| Crystal | Case | Method | Remark | Isotropic ⁹⁵Mo hyperfine coupling a [MHz] | Axial ⁹⁵Mo hyperfine coupling b (A∥ = a + 2b) [MHz] |
|---|---|---|---|---|---|
| monoclinic hafnium dioxide | molybdenum substituting for hafnium (Mo_Hf), charge 0, spin 1, about C1 symmetry, nucleus: Mo with 7 O at 2.01 to 2.19 Å, part of the defect and with the most spin | HSE06 | transition-metal guests' couplings missed their lab check; the orbital term is left out, and may be large | 91.9 | -9.50 |